PBEsol on r²SCAN+rVV10 geometries predicts that a freestanding Hf$_{0.5}$Zr$_{0.5}$O$_2$ membrane with (111) faces and 6 cation layers, derived from the polar oIII polymorph (Pca2_1) (polar axis c, Hf and Zr in alternate planes, with 1 × (OH⁻ added on the positive face and H⁺ added on the negative face), doped with 1 Ti for Hf per 45 Å² cell, dopants in the outermost cation layer at the polarization's positive face) (remark: not checked against measurements) has a dissolution energy of rutile TiO$_2$ with displaced host cations forming monoclinic HfO$_2$ of -0.007 eV per Ti.
DFT-HSE06 gives Si on P's site in GaAl3P4 (P-43m) (an ordered alloy) (remark: not checked against measurements) a ZPL energy for electron capture by the 0 charge state of 1.66 eV, a reorganisation energy λ for electron capture by a centre of charge 0 of 0.34 eV, an average phonon energy for electron capture in charge state 0 of 44 meV, a HR factor S, lower limit (e⁻ capture, charge state 0) of 7.7, a classical barrier for nonradiative electron capture in the 0 charge state of 1.30 eV and a peak emission energy E$_{em}$ for electron capture at charge 0 (if radiative) of 1.32 eV.
r²SCAN+rVV10 gives Sn_5 on Ru(0001) with 1 ML of H in fcc hollows (putative global minimum, unreacted with the surface) (remark: this method missed its lab check; includes the adatoms' reaction with the surface's H) a −E$_{form}$ per atom of the adsorbed cluster, relative to isolated adatoms (positive = stable) of 0.02 eV and a single-atom removal energy, referenced to an isolated adatom on the surface of -0.11 eV.
transition-state theory with Eckart tunneling on PBE0-D3(BJ)//ωB97X-D3(BJ) predicts that the gas-phase protolysis Rh(EtCp)(chd) + N2H4 → Rh(NH2NH)(chd) + EtCpH (EtCpH: 1-ethylcyclopentadiene, chd: 1,3-cyclohexadiene) (remark: the same calculation in ωB97M-V missed its lab check on rates) has a log₁₀[k$_∞$(100 °C)/(cm³ molec⁻¹ s⁻¹)] of -35.8, a log₁₀[k$_∞$(200 °C)/(cm³ molec⁻¹ s⁻¹)] of -31.2, a log₁₀[k$_∞$(300 °C)/(cm³ molec⁻¹ s⁻¹)] of -28.3 and a log₁₀[k$_∞$(400 °C)/(cm³ molec⁻¹ s⁻¹)] of -26.2.
DFT-HSE06 gives the N$_{O}$–Ga$_{Zr}$ complex in monoclinic ZrO$_2$ (charge -1, spin 1/2, on the O site with 3 Zr at a mean 2.09 Å, about C1 symmetry, nucleus: O with 3 Zr at 2.05 to 2.17 Å, 2.8 Å from the atom with the most spin) (remark: this charge is never the stable one) a ¹⁷O principal hyperfine coupling constant (smallest in magnitude) of -6.02 MHz, a principal component of A(¹⁷O) with the second-largest magnitude of -6.29 MHz, a principal component of A(¹⁷O) with the largest absolute value of -22.4 MHz and a core-polarisation term of the isotropic ¹⁷O HFCC of 4.36 MHz.
rev-vdW-DF2 gives the reaction N2H4* → 2 NH2* on Ir(211) precovered with 1.6 (MeCp) per nm² (1.82 nm² of surface per periodic cell) (remark: this method missed its lab check on clean surfaces' barriers) a reaction barrier measured from the adsorbed reactant of 0.20 eV and a reverse barrier referenced to the products adsorbed separately of 2.68 eV.
PBEsol ΔSCF on r²SCAN+rVV10 geometries predicts that an O atom (in C6H14O3V; bonded to C and V; one of 2 alike) of the adsorbed product of the step Si-H* + VO(OiPr)3 → Si-VO(OiPr)2* + iPrOH on H/Si(100)-(2×1) (1 ML, one H per dimer atom) (surface concentration Γ = 0.85 nm⁻²) (remark: not checked against measurements; the product may have lower forms; less sure, as electrons probably drifted into a level that the hole pulls down) has a core-level O 1s binding-energy shift (relative to O bonded to C and V in gaseous VO(OiPr)3) of -0.63 eV.
DD-PBE0 on HSE06 geometries gives C on O's site next to Si on Hf's site in HfZrO4 (Pc) (polar orthorhombic phase, Hf and Zr in alternate (001) planes, charge +1, spin 1/2, on the O site with 2 Hf and 1 Zr at a mean 2.11 Å, about C1 symmetry, nucleus: O with 1 Si at 1.66 Å and 2 Zr at 2.10 to 2.20 Å, 2.76 Å from the atom with the most spin) an isotropic hyperfine interaction with the oxygen-17 nucleus of -12.0 MHz, a ¹⁷O anisotropic HFCC A$_{aniso}$ (A∥ = A$_{iso}$ + 2A_aniso) of -4.24 MHz, a ¹⁷O nuclear quadrupole coupling e²Qq/h of -2.24 MHz and an atomic spin population (Voronoi partitioning) of 0.028 electrons.